Calculated properties

We ran r2SCAN with half a core hole on an O atom (neighbours Ga at 1.82 Å (which has 4 O), Zn at 1.94 Å (4 O), In at 2.13 Å (5 O)) in a-InGaZnO (In:Ga:Zn = 2:3:1) (undefected host, quenched structure no. 5, broadening width 1 eV, energies corrected to reproduce the experimental peak in ZnO) (remark: such values missed their lab check; a learned potential made the glass) and found that its photon energy at which the O K-edge absorption cross section first reaches 0.25 Mb is 532.06 eV, its centroid energy of the O K-edge absorption spectrum between 528 and 548 eV is 538.84 eV, its O K-edge XAS peak position (1st of 2 peaks) is 533.9 eV and its O K-edge NEXAFS peak energy (2nd peak out of 2) is 536.8 eV. When the recoil ejection of N from the surface of β-Si3N4(0001) with 6.0 NH2 and 6.0 NH per nm² (kick along the outward normal to the N atom, which has 3 N-Si bonds to the surface and lies 2.10 Å below the highest atom, 1.50 nm² cell at 0 K, one trajectory after a recoil of 13.11 eV, the departing fragment being the kicked atoms with any ligands that hung on them, less any that have broken away) is calculated with r2SCAN molecular dynamics, the restoring force on the departing fragment at 4.08 fs is 5.48 eV/Å, the restoring force on the departing fragment at 8.67 fs is 9.21 eV/Å, the restoring force on the departing fragment at 13.68 fs is 8.09 eV/Å, the restoring force on the departing fragment at 23.83 fs is 1.56 eV/Å, the restoring force on the departing fragment at 38.83 fs is 1.06 eV/Å and the restoring force on the departing fragment at 67.33 fs is 0.49 eV/Å.